Calculated properties

## greenockite (CdS), point defect C_S
DD-RSH-CAM results
remark: a charge may not be stable
trap level Et − Ev (2−/−): 2.52 eV
trap depth Ec − Et (2−/−): 0.29 eV

## a single Al adatom on Al(111) under 3% of biaxial compression
r2SCAN+rVV10 results
distance to the closest Al atom at the transition state for the easiest surface hop: 2.65 Å
adatom height at the transition state of the easiest hop, relative to the clean surface's outermost atom: 2.11 Å
Hirshfeld spin moment (absolute value) of the diffusing adatom at the top of the lowest hopping barrier: 0.00 Bohr magnetons

## pristine (111) facet of Au, ordered monolayer of the phosphonic acid C18H39O3P (R-PO(OH)2 → RPO3H* + ½ H2, R = octadecyl), 4.58 molecules per nm², 1 per cell
BEEF-vdW on rev-vdW-DF2 geometries results
remark: this kind of calculation missed its lab check; such changes were mostly too negative; without the herringbone reconstruction
WF shift vs. uncoated substrate: -0.90 eV

## ZrB2 (P6/mmm, no. 191), vacancy-mediated W diffusion, on Zr's site, paired with a vacancy of Zr
optB86b-vdW on r2SCAN geometries results
remark: the same calculation in r2SCAN missed its lab check; may not be converged with the cell's size
activation energy for diffusion with a frozen-in vacancy concentration: 6.06 eV

## gaseous Ni(NH2), name: amidonickel
ωB97M-V//ωB97X-D3(BJ) results
Ni(3d) character of the hole left by vertical ionisation: 69 %
Ni(4s) character of the hole left by vertical ionisation: 29 %
RMS radius of the vertically ionized orbital: 1.1 Å

## gas-phase dissociation TeH(OEt)⁺ → TeH + OEt⁺ (rearranged)
ωB97M-V//ωB97X-D3(BJ) results
remark: not checked against measurements
energy of dissociation at 0 K: -0.01 eV

## monoclinic (P21/c) Hf0.5Zr0.5O2 with Nd on 12.5% of the cation sites and compensating vacancies on 3.12% of the O sites, stress-free, one quasi-random Hf14Zr14Nd4O62 cell
r2SCAN+rVV10 results
mean atomic charge of Nd from Bader analysis: 2.20 e
mean atomic charge of Hf from Bader analysis: 2.71 e
mean atomic charge of Zr from Bader analysis: 2.67 e
mean atomic charge of O from Bader analysis: -1.36 e

## gaseous MoMeF3⁻, quartet, anion of: trifluoro(methyl)molybdenum
ωB97X-D3(BJ) results
lowest Hirshfeld atomic spin density among the F atoms: 0.09
highest Hirshfeld atomic spin density on any F atom: 0.11

## amorphous In-Zn oxide (In:Zn = 1:3), Zn atom (bonded to 4 O at 1.93 to 2.08 Å), defect-free, quenched sample 3
r2SCAN with semicore states results
remark: such values missed their lab check; a learned potential made the glass
⁶⁷Zn quadrupole coupling constant (C_Q): 17.5 MHz

## amorphous InGaZnO4 (cooled at 270 K/ps), O atom (bonded to 1 In, 1 Ga and 2 Zn; 3.85 Å from the defect) at interstitial H (charge -1; as H on metal; nearest metals Ga at 1.8 Å, Zn at 1.8 Å, Zn at 2.0 Å, Ga at 2.7 Å and In at 3.5 Å)
r²SCAN results
remark: not checked against measurements; a learned potential made the glass; usually not the lowest form at this charge; without the cell's charged background, about 0.2 eV higher per unit of positive charge; with the core hole its sign may differ
O 1s binding energy shift in the initial-state approximation, relative to the O mean in the pristine film: 0.20 eV
ΔEB(O 1s, initial state) with respect to the same site in the defect-free cell: 0.16 eV

## vitreous MgSiO3, reaction Si-O + HF → Si-F + H-O of one molecule with one Si-O bond, at one 1.64 Å bond picked for a low transition state, with the attacked Si bonded to 4 O, and the leaving O to 1 Si and 2 Mg at angles of 125° and 141° to the bond
PBE0-D3(BJ) on r2SCAN+rVV10 geometries results
remark: the same calculation in r2SCAN+rVV10 missed its lab check on reaction energies; a learned potential made the glass; other bonds change too; the search is unsure in glasses with a metal; the molecule splits at another bond first
energy of reaction from the separated gas molecule and glass, negative when energetically favored: -1.03 eV

## reaction H2* → 2 H* on Mo/Si-terminated tetragonal MoSi2(110)
harmonic transition-state theory on r2SCAN+rVV10//rev-vdW-DF2 results
remark: the same calculation in rev-vdW-DF2 missed its lab check on barriers
200 °C forward rate constant, log10(k/s⁻¹): 10.4
300 °C forward rate constant, log10(k/s⁻¹): 10.9
400 °C forward rate constant, log10(k/s⁻¹): 11.2
300 °C reverse rate constant per site at unit coverages, log10(k/s⁻¹): 11.7
common logarithm of the reaction probability per molecule striking the surface from the gas at 300 °C: 0.0

## gas-phase reaction AlMe2F → AlMe2 + F
r2SCAN-D4//PBE0-D3(BJ) results
remark: not checked against measurements
bond strength as the dissociation enthalpy at T = 298 K: 657.4 kJ/mol

## amorphous indium zinc oxide with an atomic In:Zn ratio of 1:1, In atom (bonded to 5 O; 3.13 Å from the defect) at an O vacancy (charge 0; the missing O was bonded to 2 In and 1 Zn; nearest metals In at 1.7 Å, Zn at 2.0 Å, In at 2.2 Å, In at 3.1 Å and Zn at 3.8 Å)
LAK on r2SCAN geometries results
remark: such values missed their lab check, which had only other elements; a learned potential made the glass
¹¹⁵In C_Q: -245 MHz

## HfO2 in space group Pca2₁ (No. 29), stress-free
r2SCAN+rVV10 results
mean atomic charge of Hf from Bader analysis: 2.73 e
mean atomic charge of O from Bader analysis: -1.37 e

## TaPd (P4/nmm, no. 129), r2SCAN structure
r²SCAN results
mean Fermi velocity vF: 6.01 ×10⁵ m/s

## silicon-doped HfO2 in the polar Pca2_1 phase, Si on 6.25% of cation sites, stress-free, one quasi-random Hf30Si2O64 cell, uniform polarization reversal through the tetragonal structure
DFT-LDA results
remark: the same calculation in r2SCAN+rVV10 missed its lab check; the tetragonal structure is distorted; real films switch at far lower fields
theoretical intrinsic coercivity from the steepest slope of the polarization-reversal path, forward: 11.9 MV/cm
intrinsic coercive field for backward switching, from the steepest slope of the energy path: 19.4 MV/cm

## interstitial F in amorphous In-Ga-O with an In/Ga atomic ratio of 2/1, at a site where it rests at charge -1 as a fluoride ion, with F bonded to In at 2.21 Å, In at 2.22 Å, In at 2.65 Å, Fermi level at the conduction band minimum, against ½F2
DD-PBE0 results
remark: a learned potential made the glass; not checked against measurements; one site in one model; includes a lasting rearrangement of the glass
E_form, charge state -1: -3.52 eV

## SiMe3(OMe) adsorbed on amorphous SiO2 with 4.1 Si-CH3 per nm², coverage 0.69 per nm², intact
HSE06-D3//r2SCAN+rVV10 results
remark: not checked against measurements; one small patch, and a learned potential made the glass
adsorption energy, defined as E(adsorbate/surface) − E(surface) − E(free adsorbate): -0.68 eV

## amorphous Si3N4 surface with 4.3 NH2 nm⁻² and 4.3 NH nm⁻², reaction N-H* + Zr(NMe2)4 → N-Zr(NMe2)3* + HNMe2 (Zr(NMe2)4 = tetrakis(dimethylamido)zirconium), 1.16 nm² cell, gas at 10 Pa
transition-state theory on HSE06-D3(BJ)//r2SCAN+rVV10 results
remark: r2SCAN+rVV10 missed its lab check on sticking probabilities; crowded by its periodic images; its edge-sharing tetrahedra may be unusually reactive; one patch of a glass that a learned potential made; the slab has a lower form
Arrhenius activation energy at 250 °C, relative to the adsorbed state: 0.31 eV
log10 of the surface reaction rate constant relative to the adsorbed state, k in s⁻¹, T = 250 °C: 7.5
decadic logarithm of the reaction probability per incident molecule at 250 °C: -1.7

## the gas-phase dissociation Mo(C6H6) → Mo + C6H6
CCSD(T)//ωB97X-D3(BJ) results
remark: not checked against measurements; some of this molecule's thresholds have a large triples correction
dissociation energy at 0 K: 1.31 eV

## gas-phase electron-impact dissociative ionization e + SOF → SF⁺ + O + 2e
ωB97M-V//ωB97X-D3(BJ) results
remark: not checked against measurements
0 K thermochemical threshold energy: 15.52 eV

## ring-C6 adsorbed on Si-terminated CoSi2(111), ring-C6: a ring of bare carbon atoms
r2SCAN+rVV10//rev-vdW-DF2 results
remark: the same calculation in rev-vdW-DF2 missed its lab check
reaction energy of formation from gaseous CH4 and gaseous H2: 14.25 eV

## reaction Ti(Cp)* → Ti(cyclo[CCHCHCHCH])* + H* on Si/Ti-terminated C54-TiSi2(131) (axes a < b < c)
harmonic transition-state theory on rev-vdW-DF2 results
remark: this method missed its lab check on barriers
200 °C forward rate constant, log10(k/s⁻¹): 4.3
300 °C forward rate constant, log10(k/s⁻¹): 5.8
400 °C forward rate constant, log10(k/s⁻¹): 6.8
300 °C reverse rate constant per site at unit coverages, log10(k/s⁻¹): 8.2